Simulation summary

* ordered Ge0.5Sn0.5O2 in P21/c: HSE06@PBE calculated energy gap 2.5 eV
* L12 TiCo3 in Pm-3m, (111) surface, 4.1 Å film: PBEsol calculated energy gap 0.0 eV
* Sn4C3Ge in P3m1: PBE calculated energy gap 0.0 eV
* Ga2AlAs3 in Imm2, (100) surface, 4.0 Å film: PBE+D3(BJ) calculated energy gap 1.7 eV